{"formula": "non-polar orthorhombic (Pbcn) HfO2 with Ce on 6.25% of the cation sites, with the dopants filling adjacent cation planes in turn, normal to the polar phase's b axis", "case": "fully relaxed Hf₃₀Ce₂O₆₄ supercell", "xc": "r2SCAN+rVV10", "mean Bader charge of Ce [e]": 2.44, "mean Bader charge of Hf [e]": 2.74, "mean Bader charge of O [e]": -1.36}
{"formula": "polar orthorhombic (Pca21) Hf₀.₅Zr₀.₅O₂ with Ce on 6.25% of the cation sites", "case": "(111) film, +1% biaxial strain, one Hf₁₅Zr₁₅Ce₂O₆₄ SQS", "xc": "r2SCAN+rVV10", "mean Bader charge of Ce [e]": 2.41, "mean Bader charge of Hf [e]": 2.73, "mean Bader charge of Zr [e]": 2.69, "mean Bader charge of O [e]": -1.35}